When a surface Ti atom (bonded to 5 O, and to Cl of the adsorbate; 1.6 Å below the adsorbate-free surface's top heavy atom; one of 3 alike) beside intact adsorbed ZrCl4 on hydroxylated anatase TiO2(001), with 4.7 terminal OH per nm² (coverage 0.78 per nm²) is calculated with PBEsol ΔSCF on r2SCAN+rVV10 geometries (remark: its lab check passed, but had no case like this; the real surface's full reconstruction is left out; less sure, as electrons probably drifted into a level that the hole pulls down; less sure for a transition metal in a compound), the EB(Ti 2p3/2) − EB(substrate Ti 2p3/2) is -0.16 eV.
When a Ce-for-Al substitution (Ce(Al)) in Al7BN8 (Cm) (chemically ordered alloy, 4b position with a first shell of 4 N at a mean radius of 1.90 Å, each μ fixed at its elemental-phase value) is calculated with HSE06 hybrid DFT (remark: a hybrid suits this metal reservoir poorly; not checked against measurements), the defect formation energy with EF halfway between the VBM and CBM is 1.66 eV, the lowest-formation-energy charge state at midgap is 1 e, the defect formation energy ΔHD,q (q = +2, EF = EV) is -1.13 eV, the defect formation energy ΔHD,q (q = +1, EF = EV) is -0.86 eV, the defect formation energy ΔHD,q (q = 0, EF = EV) is 1.81 eV and the defect formation energy ΔHD,q (q = -1, EF = EV) is 6.25 eV.
When the reaction Al(CH3)3* → Al(CH3)2* + CH3* on Al/Co-terminated CoAl(110) precovered with 6.6 CH3 per nm² (0.91 nm² cell) is calculated with r2SCAN+rVV10//rev-vdW-DF2 (remark: the same calculation in rev-vdW-DF2 missed its lab check on clean surfaces' barriers; the layer rearranges into a higher form than its reference, and a lower one may exist; only an estimate, as no saddle converged; the slab's lower magnetic state isn't used; it binds differently on the clean surface; DFT didn't follow the whole path; the clean surface's value is doubtful), the change in transition-state energy from the clean surface, with both energies relative to the gas is 2.52 eV.
We ran r2SCAN+rVV10//rev-vdW-DF2 on the reaction Cu(hfac)(cod)(g) + 3/2 [Al(CH3)2Cl]2(g) + 10 H2(g) → CuAl(s) + 2 Al(CH3)3(g) + cod(g) + CH3CCH(g) + C2H4(g) + 3 HCl(g) + 2 H2O(g) + 6 HF(g) (cod: 1,5-cyclooctadiene, hfac: hexafluoroacetylacetonate) (remark: this method missed its lab check, putting depositions too far uphill) and found that its reaction energy without zero-point or thermal corrections is 2.78 eV, its Gibbs free energy change at 200 °C for gaseous reactants and products each at 1 bar is -0.09 eV, its Gibbs free energy change at 300 °C for gaseous reactants and products each at 1 bar is -0.88 eV and its Gibbs free energy change at 400 °C for gaseous reactants and products each at 1 bar is -1.65 eV.
When near-interfacial arsenic vacancy in the Al2O3/In0.5Ga0.5As(110) system (7.1 Å into the In0.5Ga0.5As from interface 1, the upper (110) face of In0.5Ga0.5As against Al2O3, site bonded to 2 Ga + 2 In) is calculated with HSE06 hybrid DFT (remark: one site in one model; this method missed its lab check), the isotropic In-115 hyperfine coupling constant of the atom with the largest spin density, charge state -2 is 2272.0 MHz.
We ran HSE06-D3(BJ)//r2SCAN+rVV10 on the etch step (*O)SiF3 + Cl(g) → *O• + SiClF3(g) (Cl• breaking the last Si-O back bond, from the Si side; once the site has reacted with 2 HF) on am-SiO2 with 4.1 F per nm² of surface (site with one Si atom initially bonded to three F (1.56, 1.57, 1.57 Å) and one O (1.60 Å), 1.45 nm² surface cell) (remark: not checked against measurements; one patch of a glass that a learned potential made; one site of one small amorphous model; the surface is metastable, as it has a lower form) and found that its desorption energy of the gaseous reaction product is 0.53 eV.
We ran HSE06 hybrid DFT on a N-for-O substitution (N(O)) in zircon (ZrSiO4) (charge +3, spin 1, about C1 symmetry, nucleus: O with 1 Si at 1.63 Å and 2 Zr at 2.12 to 2.35 Å, 2.7 Å from the atom with the most spin) (remark: this charge is never the stable one; a lower, rearranged state exists) and found that its l = 1 component of the spin population in the atom's PAW sphere is 0.018 electrons.
We ran r2SCAN molecular dynamics on a primary Ga recoil in GaSb (F-43m) (PKA coordinated by 4 Sb, 144-atom supercell, 0 K, recoil direction [-1 -0.72 0.65], 11° from the direction to a bonded neighbor, impact parameter 0.5 Å with the Sb atom 2.6 Å ahead, single trajectory, PKA energy 15.7 eV) (remark: the pseudopotentials are a few % off in the closest collision) and found that its instantaneous KE of the primary recoil (t = 6.44 fs) is 14.64 eV, its instantaneous KE of the primary recoil (t = 8.21 fs) is 13.81 eV, its instantaneous KE of the primary recoil (t = 11.93 fs) is 10.95 eV, its instantaneous KE of the primary recoil (t = 19.01 fs) is 3.24 eV, its instantaneous KE of the primary recoil (t = 28.6 fs) is 1.92 eV and its instantaneous KE of the primary recoil (t = 40 fs) is 2.78 eV.
When an O atom (bonded to 1 In and 2 Ga at 1.82 to 2.05 Å) in amorphous In-Ga-Zn oxide (In:Ga:Zn = 1:2:1) (defect-free, quenched sample 7) is calculated with r2SCAN with semicore states (remark: such values missed their lab check; a learned potential made the glass), the NQCC C_Q for ¹⁷O is 3.85 MHz.
We ran RPBE on diffusion of the interstitial H along the coincidence interface of Al-terminated θ-CuAl2(001) with O-terminated α-quartz SiO2(0001) (lattices matched 3:5 by surface cells, in-plane rotation 15°, SiO2 lattice strained to fit by 3.5% and -0.4%) (remark: the same calculation in r2SCAN missed its lab check; an idealized interface) and found that its [010] migration barrier is 0.92 eV, its [-100] migration barrier is 0.92 eV, its migration barrier along the easiest direction, referenced to bulk is 0.80 eV and its migration barrier in the easiest direction minus the bulk's, plus the segregation energy is 0.18 eV.
When a Mg–Zr defect pair (Mg(Hf)–Zr(Hf)) in monoclinic HfO2 (P21/c) (charge -1, spin 1/2, about C1 symmetry, nucleus: O with 3 Hf at 2.04 to 2.18 Å, 2.71 Å from the atom with the most spin) is calculated with DD-PBE0 on HSE06 geometries (remark: this charge is never the stable one), the ¹⁷O isotropic hyperfine coupling constant is -10.2 MHz, the electron–nuclear dipolar coupling constant T for ¹⁷O (A∥ = A_iso + 2T) is -8.59 MHz and the N↑ − N↓ in the atom's Voronoi cell is 0.048 electrons.
We ran r2SCAN with HSE06 band edges on Sn on Zn's site in zinc-blende ZnS (F-43m) (with the pure elements as reservoirs) (remark: not checked against measurements) and found that its defect formation energy with EF halfway between the VBM and CBM is 2.64 eV and its lowest-formation-energy charge state at midgap is 1 e.
When a Se-for-O substitution (Se(O)) in PbZrO3 (Pbam) (on the 4f site with 2 Zr neighbours (mean 2.05 Å), in the growth regime that minimises its formation energy, with Se and O at -0.32 and -1.47 eV relative to their elemental references) is calculated with r2SCAN with HSE06 band edges (remark: a lower state may be missing; not checked against measurements), the defect formation energy ΔHD,q (q = +5, EF = EV) is -2.28 eV, the defect formation energy ΔHD,q (q = +4, EF = EV) is -0.96 eV, the defect formation energy ΔHD,q (q = +3, EF = EV) is 0.32 eV, the defect formation energy ΔHD,q (q = +2, EF = EV) is 0.95 eV, the defect formation energy ΔHD,q (q = 0, EF = EV) is 2.98 eV and the defect formation energy ΔHD,q (q = -2, EF = EV) is 10.26 eV.
We ran r2SCAN+rVV10 on the band of the up-and-down vibration of H bonded to three Mo (mixed with the in-plane vibration of H bonded to three Mo; 2 modes per cell) at the reacting site after the step H2 → H* + H* (H2 dissociates at a bond to H) on Mo(110) with a (2×1) half-layer of O in threefold hollows (cell area 1.1 nm²) (remark: the product may have lower forms) and found that its share of the assigned vibration in the band is 57 %.
We ran r2SCAN+rVV10 on a vacuum-separated Hf0.5Zr0.5O2 (100) slab containing 6 cation planes and constructed from the non-centrosymmetric orthorhombic structure (space group Pca2_1) (polarization along c, Hf and Zr in alternating planes, 1×2 cell, clean surfaces, 1 Zn substituting for Hf and 1 O vacancy per 51 Å² cell, dopants in the central layers) (remark: not checked against measurements; the doped film is only metastable; the k-mesh can miss a band edge) and found that its ionisation energy at the face with the higher vacuum level before doping is 7.59 eV, its IP at the lower-vacuum-level face (pre-doping) is 7.34 eV, its electron affinity of the surface that had the higher vacuum level before doping is 3.81 eV, its χ, face with the lower vacuum level pre-doping is 3.55 eV and its theoretical bandgap (counting any surface states) is 3.79 eV.
We ran HSE06 hybrid DFT on a Ga–Cr defect pair (Ga(Si)–Cr(i)) in Si (charge 0, spin 5/2, about C3v symmetry, nucleus: Cr with 9 Si at 2.50 to 2.76 Å and 1 Ga at 2.51 Å, part of the defect and with the most spin) (remark: transition-metal guests' couplings missed their lab check; the orbital term is left out, and may be large) and found that its isotropic ⁵³Cr hyperfine coupling constant is 17.5 MHz and its axial part (A∥ − A_iso)/2 of the ⁵³Cr hyperfine tensor is -0.15 MHz.
We ran transition-state theory on rev-vdW-DF2 on r2SCAN+rVV10 geometries on one Br atom on free-standing graphene with a divacancy (remark: not checked against measurements; bonds of the sheet break open; the atom probably desorbs more easily than it passes; rough, by a factor of ten or more; no tunnelling) and found that its common logarithm of the rate per second of passage over the barrier through the sheet, from where it lands, at 25 °C is -27.1 and its common logarithm of the rate per second of passage over the barrier through the sheet, from where it lands, at 400 °C is -5.5.
When Ga diffusion by exchange with a vacancy in RuTi (Pm-3m) (substituting for Ti, as a complex with a vacant Ti site) is calculated with PBEsol on r2SCAN geometries (remark: not checked against measurements), the solute–vacancy binding enthalpy at 0 K (positive when the pair is bound) is -0.21 eV.
When a vacancy–H defect pair (V(As)–H(i)) in GaAs (q = 0, point group Cs) is calculated with r2SCAN meta-GGA (remark: the cell may be too small), the defect bond length d_H-Ga from a single-k-point calculation in the 64-site supercell is 1.564 angstrom and the total spin moment m_spin is 0 Bohr magnetons.
When the post-reaction complex for the gas-phase ligand metathesis WO(CH3)Cl3 + Al(CH3)3 → WO(CH3)2Cl2 + Al(CH3)2Cl (calculated as a singlet) is calculated with ωB97M-V//ωB97X-D3(BJ) (remark: not checked against measurements), the ΔH(298 K) relative to separated reactants is -150.1 kJ mol⁻¹.
When an In atom (bonded to 5 O; to 6 O without the defect; 2.50 Å from the defect) at an O vacancy with one H 3.0 Å away (charge -1; as H on metal; the missing O was bonded to 2 Ga and 1 Zn; the metals nearest to the vacant site are Zn at 1.8 Å, In at 2.0 Å, In at 2.5 Å, Ga at 3.3 Å and Ga at 3.5 Å) in a-In–Ga–Zn–O with cation ratio In:Ga:Zn = 2:3:1 is calculated with r2SCAN meta-GGA (remark: such values missed their lab check, which had only other elements; a learned potential made the glass; metals trap two of the electrons, and in HSE06 such forms are almost never as stable as charge +1; includes a lasting rearrangement of the glass), the quadrupole coupling constant C_Q of ¹¹⁵In is 205 MHz and the EFG tensor asymmetry is 0.40.
We ran r2SCAN+rVV10//rev-vdW-DF2 on the reaction Ni(CH2CHCH2)(Cp)* → Ni(CH2CHCH)(Cp)* + H* on Si-terminated NiSi2(111) precovered with 5.2 I per nm² (1.15 nm² cell) (remark: the same calculation in rev-vdW-DF2 missed its lab check on clean surfaces' barriers; the barrier may be too high, as the path starts above the reactants' lowest state; the barrier may be too low, as DFT didn't follow the whole path) and found that its activation energy (Ea) relative to the adsorbed reactant state is 0.78 eV.
When the aqueous conversion of [FeI2(H2O)4]⁺ (octahedral, sextet) to [FeI2(H2O)3]⁺ (trigonal bipyramidal, sextet) (balanced by liquid water) is calculated with PBE0-D3(BJ)/SMD//B3LYP-D4 with no outer waters (remark: not checked against measurements), the change in standard Gibbs free energy at 25 °C is 11.7 kJ mol⁻¹.
We ran ωB97M-V/SMD//B3LYP-D4 on the intermediate in the aqueous cleavage of the Si-H bond of Si(SiH3)3-H (a cluster model of silicon) by HF2⁻ (no further explicit waters, etchant at 1 mol/L, associative path; at this point: adduct) and found that its Wiberg bond index of the Si–H bond to the leaving group is 0.48, its charge of the central Si in Knizia's intrinsic atomic orbital scheme is 0.41 e, its charge of the departing H atom in the intrinsic atomic orbital basis is -0.32 e and its Si-F Wiberg bond order (new bond) is 0.38.